Relaxed structures from a DFT study of the gas-phase abstraction Ir(acac)3 + OH → Ir(CH3C(O)CHC(CH2)O)(acac)2 + H2O; acac: acetylacetonate

They can include metastable forms and fragments. Learned potentials proposed many of the starting structures.

The products' complex (15 C, 22 H, 1 Ir and 7 O atoms, doublet), relaxed in ωB97X-D3(BJ):
45
pbc="F F F"
Ir 0.14 0.12 0.114
C -3.43 2.332 -0.676
H -3.909 1.587 -1.328
H -4.182 2.784 -0.016
H -3.002 3.109 -1.328
C -2.313 1.669 0.092
O -1.449 1.094 -0.646
C -2.304 1.733 1.496
H -3.13 2.271 1.963
C -1.344 1.182 2.365
C -1.506 1.362 3.855
H -1.553 0.371 4.333
H -0.617 1.875 4.252
H -2.405 1.936 4.114
O -0.31 0.52 2.034
C -1.565 -3.785 0.354
H -2.488 -3.509 0.886
H -1.185 -4.74 0.741
H -1.814 -3.895 -0.714
C -0.559 -2.671 0.481
O -1.024 -1.518 0.192
C 0.759 -2.964 0.867
H 0.976 -4.009 1.091
C 1.83 -2.061 0.997
C 3.176 -2.57 1.451
H 3.927 -2.331 0.684
H 3.174 -3.651 1.638
H 3.466 -2.039 2.371
O 1.801 -0.81 0.767
C 2.627 3.501 -0.714
H 1.906 4.29 -0.453
H 3.317 3.392 0.137
H 3.193 3.804 -1.605
C 1.887 2.202 -0.913
O 1.204 1.829 0.09
C 1.999 1.523 -2.143
H 2.627 1.993 -2.9
C 1.378 0.308 -2.519
C 1.611 -0.181 -3.844
H -2.253 -1.602 -1.903
H 1.134 -1.11 -4.166
H 2.249 0.369 -4.537
O 0.608 -0.413 -1.771
O -1.753 -1.857 -2.688
H -0.893 -1.441 -2.505

The reactants' complex (15 C, 22 H, 1 Ir and 7 O atoms, doublet), relaxed in ωB97X-D3(BJ):
45
pbc="F F F"
Ir -0.214 0.063 0.062
C -2.278 -3.617 0.726
H -3.02 -3.237 1.444
H -1.935 -4.611 1.041
H -2.778 -3.697 -0.252
C -1.147 -2.625 0.614
O -1.516 -1.452 0.293
C 0.174 -3.055 0.854
H 0.301 -4.107 1.107
C 1.343 -2.284 0.792
C 2.681 -2.932 1.039
H 3.206 -2.386 1.837
H 2.59 -3.99 1.314
H 3.29 -2.845 0.125
O 1.413 -1.035 0.529
C 1.015 -0.634 -3.98
H 1.048 0.118 -4.782
H 0.194 -1.341 -4.158
H 1.974 -1.176 -3.984
C 0.856 0.015 -2.631
O 0.018 -0.531 -1.852
C 1.668 1.136 -2.331
H 2.313 1.489 -3.135
C 1.681 1.9 -1.141
C 2.617 3.077 -1.061
H 2.374 3.693 -0.186
H 2.572 3.683 -1.977
H 3.642 2.687 -0.961
O 1.005 1.663 -0.094
C -1.273 1.496 3.944
H -1.337 0.518 4.444
H -2.085 2.143 4.298
H -0.304 1.942 4.217
C -1.31 1.289 2.45
O -0.407 0.505 2.014
C -2.288 1.948 1.685
H -2.985 2.584 2.23
C -2.463 1.877 0.291
C -3.58 2.659 -0.356
H -4.153 3.251 0.369
H -4.254 1.957 -0.871
H -3.155 3.326 -1.122
O -1.763 1.2 -0.528
O 3.399 -0.214 -1.552
H 2.87 -0.447 -0.762
